{"compound": "MoCo3", "space_group": "#187", "method": "r2SCAN", "total magnetic moment per atom [μ_B/atom]": 1.2}
{"compound": "Fe5Co2Ni", "space_group": "#35", "system": "-2% [100] uniaxial strain", "method": "PBEsol", "total magnetic moment per atom [μ_B/atom]": 2.0}
{"compound": "Co2Ag3Al3", "space_group": "#123", "method": "r2SCAN", "total magnetic moment per atom [μ_B/atom]": 0.3}
{"compound": "Co4NiPt3", "space_group": "#8", "method": "PBEsol", "total magnetic moment per atom [μ_B/atom]": 1.1}
{"compound": "VSeS", "space_group": "#166", "method": "MS-B86bl", "total magnetic moment per atom [μ_B/atom]": 0.3}
{"compound": "Hf2MnCo3", "space_group": "#166", "system": "-0.5% (0001) biaxial strain", "method": "LDA", "total magnetic moment per atom [μ_B/atom]": 0.3}
{"compound": "Ag2FeSnS4", "space_group": "#42", "method": "rSCAN", "total magnetic moment per atom [μ_B/atom]": 0.0}
{"compound": "NiCr2S4", "space_group": "#227", "method": "PBEsol", "remark": "doubtful", "total magnetic moment per atom [μ_B/atom]": 0.6}
{"compound": "ZrMnRhGe", "space_group": "#216", "system": "with the lattice vectors of TiMnRhGe", "method": "PBEsol", "total magnetic moment per atom [μ_B/atom]": 0.0}
{"compound": "Fe2NiZnC", "space_group": "#123", "system": "with the lattice vectors of Fe2NiZnN", "method": "r2SCAN", "total magnetic moment per atom [μ_B/atom]": 1.0}
{"compound": "HfVS2Se2", "space_group": "#164", "method": "LDA", "total magnetic moment per atom [μ_B/atom]": 0.1}
{"compound": "LiVS2", "space_group": "#12", "method": "optB88-vdW", "total magnetic moment per atom [μ_B/atom]": 0.0}